DFT results

Pt_W defect in a free-standing 2H-WSe$_{2}$ monolayer was studied in HSE06, where its most stable charge with Fermi level in mid gap equals 0.00 e, its highest stable charge equals 1 e and its lowest stable charge equals -1 e.
Within dielectric-dependent range-separated hybrid r2SCAN, Au_S defect in a free-standing 2H-WS$_{2}$ monolayer is found to have a most stable charge with Fermi level in mid gap of 0.00 e, a highest stable charge of 1 e and a lowest stable charge of -1 e.
Within dielectric-dependent range-separated hybrid r2SCAN, Pb_S defect in a free-standing 2H-MoS$_{2}$ monolayer is found to have a most stable charge with Fermi level in mid gap of 0.00 e, a highest stable charge of 1 e and a lowest stable charge of -1 e.